Simulation summary

Within DFT-PBEsol, MnNi2Sb [P63/mmc] is found to have a formation energy per atom of -0.08 eV atom⁻¹. PtFe₆Mn [P4/mmm, tetragonal] was studied in MACE-MPA-0 (machine-learned potential), where its formation energy per atom equals 0.01 eV atom⁻¹. Sn₂Cs₂Cl₃Br₃ [P4̄m2, tetragonal] was studied in PET-OMat-S (machine-learned potential), where its formation energy per atom equals -1.49 eV atom⁻¹. When SnO2 (rutile, P42/mnm) is measured, the formation enthalpy is -138.8 kcal/mol. Within PBE+D3(BJ), SnO2 [P63mc] is found to have a formation energy per atom of -1.57 eV atom⁻¹. TaNbC2 [Imma] was studied in DFT-PBEsol, where its formation energy per atom equals -0.66 eV atom⁻¹. Within TPSS, ZrNF [P-43m] (remark: doubtful: it includes the strain energy of another functional's geometry) is found to have a formation energy per atom of -2.44 eV atom⁻¹. In₈N₅Sb₃ [Pm, monoclinic] was studied in DFT-PBE, where its formation energy per atom equals 0.28 eV atom⁻¹. Within DFT-PBE, Fe₂SrP₄O₁₄ [P1̄, triclinic] (ferromagnetic) is found to have a formation energy per atom of -2.11 eV atom⁻¹. NiSiF₆ [P4/mmm, tetragonal] was studied in rev-vdW-DF2, where its formation energy per atom equals -2.39 eV atom⁻¹. Within DFT-PBE, InB₂P₃ [P3m1, trigonal] is found to have a formation energy per atom of -0.06 eV atom⁻¹. TlKCl₂ [P3̄m1, trigonal] was studied in DFT-PBE, where its formation energy per atom equals -1.50 eV atom⁻¹. Within optB86b-vdW, Nb₂TiZrN₄ [R3m, rhombohedral] (remark: doubtful: it includes the strain energy of another functional's geometry) is found to have a formation energy per atom of -1.58 eV atom⁻¹. Within DFT-PBEsol, Zn₅MgS₃Se₃ [Pm, monoclinic] is found to have a formation energy per atom of -0.81 eV atom⁻¹. When Si3N4 (β, P63) is measured, the formation enthalpy is -852 kJ/mol. Within PBE+D3(BJ), willemite-II Si₃N₄ [I4̄3d, cubic] is found to have a formation energy per atom of -1.14 eV atom⁻¹. Within rSCAN, RuTiO₃ [R3c, rhombohedral] (remark: doubtful: it includes the strain energy of another functional's geometry) is found to have a formation energy per atom of -2.28 eV atom⁻¹. SnZnPAs [I2₁2₁2₁, orthorhombic] was studied in revPBE (remark: doubtful: it includes the strain energy of another functional's geometry), where its formation energy per atom equals -0.18 eV atom⁻¹. Within DFT-r2SCAN, AgBF4 [Cmcm] is found to have a formation energy per atom of -2.51 eV atom⁻¹. Within DFT (LDA), BiNbK₂O₆ [R3, rhombohedral] (remark: doubtful: it includes the strain energy of another functional's geometry) is found to have a formation energy per atom of -2.11 eV atom⁻¹. Ga₃Ge [C2/m, monoclinic] was studied in DFT-PBE, where its formation energy per atom equals 0.08 eV atom⁻¹. CdIn2S4 [Fd-3m] was studied in DFT-PBEsol, where its formation energy per atom equals -0.65 eV atom⁻¹. PbZrBa₂O₆ [P4/mmm, tetragonal] was studied in DFT-PBE, where its formation energy per atom equals -2.48 eV atom⁻¹. Within DFT-r2SCAN, CoRuSi₄ [R3̄m, rhombohedral] (remark: doubtful: it includes the strain energy of another functional's geometry) is found to have a formation energy per atom of -0.33 eV atom⁻¹. Sn₃SrBa₂O₉ [Cmmm, orthorhombic] was studied in DFT-PBE (remark: doubtful: it includes the strain energy of another functional's geometry), where its formation energy per atom equals -2.05 eV atom⁻¹. Ga₄PAs₃ [Cm, monoclinic] was studied in LAK, where its formation energy per atom equals -0.49 eV atom⁻¹.